First-principles data

Within LDA, BaSrHf2O6 (Amm2, orthorhombic) is found to have a calculated energy gap of 3.57 eV.
Within r²SCAN, ordered Zr0.5Ti0.5O2 (Pmmn, orthorhombic) is found to have a formation enthalpy of -3.46 eV atom⁻¹. Measurements on ZrTiO4 (Pbcn) find a formation enthalpy of -2024.1 kJ/mol, or -3.4964 eV/atom (298 K).
Within PET-MAD-S 1.6 (machine-learned potential), YInSc4Al2N8 (Cm) is found to have a formation enthalpy of -1.51 eV atom⁻¹.
Within GGA-PBEsol, Ni8CO (P4/mmm, tetragonal) (ferromagnetic (100) sheets with alternating magnetization) is found to have a magnetic moment of 0.23 μ_B/atom.
Within GGA-PBEsol, InBSb2 (P3m1) is found to have a volume of 25.2 Å3/atom.
Within HSE06@PBE, GaYBN3 (Cmcm, orthorhombic) is found to have a calculated smallest valence-to-conduction band gap at the same k-point of 1.795 eV.
MgSnSSe (R3m, rhombohedral) was studied in LDA, where its calculated smallest valence-to-conduction band gap at the same k-point equals 0.663 eV.
Within PBE+D3(BJ), PtOS (P4/nmm) is found to have a mean density of states in a window of roughly ±0.2 eV centred on E_F of 0.568 states/eV per atom.
ordered Sn0.5Ge0.25Si0.25 (R3m, rhombohedral) was studied in GFN1-xTB (tight binding), where its elastic constant C44 equals 22.22 GPa, its Hill-averaged Poisson ratio equals 0.337, its estimated Vickers hardness (empirical correlation) equals 3.798 GPa, its polycrystalline longitudinal elastic wave velocity v_l equals 4.504 km/s, its transverse wave speed c_T in a polycrystalline solid equals 2.235 km/s and its Debye temperature Θ_D from the average sound velocity equals 246.3 K.
KLaZr2O6 (P4/mmm, tetragonal) (at p = 10 GPa) was studied in LDA, where its calculated energy gap equals 3.14 eV.
ordered Na0.75Li0.25S (P-3m1, trigonal) ((0001) plane strained biaxially by +1.2%) was studied in HSE06@PBE, where its calculated smallest valence-to-conduction band gap at the same k-point equals 2.490 eV.
Pb2OS (P-4m2, tetragonal) was studied in LDA, where its lowest optical phonon frequency at Γ (imaginary shown as negative) equals -106.2 cm^-1.
Hf2ZrMoO8 (P2, monoclinic) was studied in PET-OMat-S (machine-learned potential) (remark: without LO-TO splitting), where its maximum zone-center phonon frequency (no LO-TO splitting) equals 770 cm^-1.
Within GGA-PBE, Pb2SbBr (P4/mmm) (remark: without LO-TO splitting) is found to have a maximum zone-center phonon frequency (no LO-TO splitting) of 99 cm^-1.
Within PBE+D3, Al2PSb (P-4m2) (+2.4% uniaxial strain along [100], other dimensions held) is found to have a lowest optical phonon frequency at Γ (imaginary shown as negative) of 99.40 cm^-1.
Within HSE06@PBE, Ba2SnGeF12 (C2/m, monoclinic) is found to have a calculated smallest valence-to-conduction band gap at the same k-point of 7.721 eV.
Within GGA-PBEsol, Hg2Zn2SeSTe2 (P3m1, trigonal) (uniaxially strained by +3% along [0001]) is found to have an average lateral strain of -0.814 %.
MoNi2Cu (P-6m2, hexagonal) was studied in r²SCAN (remark: doubtful: it includes the strain energy of another functional's geometry), where its formation enthalpy equals 0.16 eV atom⁻¹.
HfSi4CGe4 (R3m) (at 7.5 GPa) was studied in rev-vdW-DF2, where its mean density of states in a window of roughly ±0.2 eV centred on E_F equals 0.490 states/eV per atom.
Within r²SCAN, cristobalite-type BPO4 (I-4) (+1% uniaxial strain along [100], other dimensions held) is found to have an elastic strain energy of 0.247 meV atom⁻¹ and a uniaxial normal stress (compression negative) of 1.558 GPa.
Within WC, Mo6GaAs (Pm-3, cubic) is found to have a calculated energy gap of 0.00 eV.
Within PET-OMat-S (machine-learned potential), Hg2Mg3S2Se3 (R3m, rhombohedral) (remark: without LO-TO splitting) is found to have a maximum zone-center phonon frequency (no LO-TO splitting) of 344 cm^-1.
WMo5N6 (C2/m) was studied in PET-MAD-S 1.6 (machine-learned potential), where its formation enthalpy equals -0.48 eV atom⁻¹.
TaSbO5 (Pm) was studied in PET-OMat-S (machine-learned potential) (remark: without LO-TO splitting), where its maximum zone-center phonon frequency (no LO-TO splitting) equals 857 cm^-1.